Calculations on the point defect Sb_Pd in Cu3Au-type Cu3Pd (sublattice concentration 1/8) with AM05 yield a density of states within about 0.4 eV of the Fermi energy of 0.308 states/eV per atom.

Calculations on the point defect Ga_Si (next to 5 Ni, 2 Pd and 2 Pt) in Ni5Pd2PtSi4 (space group Pm, No. 6) (sublattice concentration 1/8) with optB86b-vdW yield a density of states within about 0.4 eV of the Fermi energy of 0.292 states/eV per atom.

With DFT (PBEsol), we obtain for AuAg3Ca2Ge2S4Se4 (space group P2, No. 3) (remark: doubtful: it relaxed to a cell whose proportions differ from the given one's by over 8%) an enthalpy of formation of -0.6 eV per atom.

Calculations on the point defect V_Co^{0} (site 2 of 2) in Co4SrO8 (space group R-3m, No. 166) (26 atoms per supercell, pure elements as reference) with r2SCAN+rVV10 (remark: doubtful: it includes the strain energy of another functional's geometry) yield an energy of formation of 5.6 eV.

With PET-OMat-S (machine-learned potential), we obtain for AgCoZr4 (space group P4/mmm, No. 123) a G_VRH of 37.06 GPa, a modulus of elasticity (Hill average) of 99.10 GPa, an elastic modulus C11 of 167.6 GPa, an elastic modulus C12 of 63.92 GPa, an elastic modulus C13 of 79.39 GPa and an elastic modulus C33 of 133.1 GPa.

Calculations on SnGaAg2Ba (space group P4/nmm, No. 129) with r2SCAN+SOC (remark: doubtful: it includes the strain energy of another functional's geometry) yield an enthalpy of formation of -0.4 eV per atom.

Calculations on the (10-10) surface of PdNi5 (space group P-62m) (15.1 Å film) with DFT (r2SCAN) yield an E_vac − EF of 4.3 eV.

With DFT (r2SCAN), we obtain for the (010) face of Sc3AsTe (space group P21/m, No. 11) (5.9 Å slab) an E_vac − EF of 3.3 eV.

Calculations on the (010) face of SnTa5 (space group Cmmm, No. 65) (6.8 Å slab) with MS-B86bl yield a computed energy band gap of 0.0 eV.

With DFT (r2SCAN), we obtain for the (010) face of WScO4 (space group Cmmm, No. 65) (10.4 Å slab) a density of states within about 0.2 eV of the Fermi energy of 0.484 states/eV per atom.

With DFT (LDA), we obtain for In2Se (space group Cmcm, No. 63) (remark: doubtful: it includes the strain energy of another functional's geometry) an enthalpy of formation of -0.3 eV per atom.

With DFT (r2SCAN), we obtain for the point defect V_Cl^{0} in In4ClI3 (space group Cmmm, No. 65) (32-atom supercell) (remark: doubtful: the cell's symmetry or starting geometry may have kept it from a lower structure) a mean radial shift ⟨Δr⟩ of the defect's first neighbours (negative if inward) of -0.527 Å and a greatest distance moved by any host atom of 1.489 Å.

Calculations on Li substituting for Fe (next to 8 Fe) in Fe11Si5 (space group Pm-3m) (1 in 22) with DFT (r2SCAN) yield a cell length a of 5.511 Å, a mean distance between the dopant and its 8 nearest neighbours of 2.417 Å and a ΔV/V (per-atom volumes) of -1.335 %.

Calculations on cubic antiperovskite Sr3NBi with DFT (LDA) yield a cell volume per atom of 27 Å3/atom.

With DD-PBE0, we obtain for the point defect As_Se in La2OSeF2 (space group R-3m, No. 166) (sublattice concentration 1/6) a net μ_spin per cell of 1 Bohr magnetons.

With DFT (r2SCAN), we obtain for a neutral Zn-on-Ga antisite in SrCa2Zn2Ga2 (space group R-3m) (28-atom cell, from the pure elements) an energy of formation of 0.7 eV.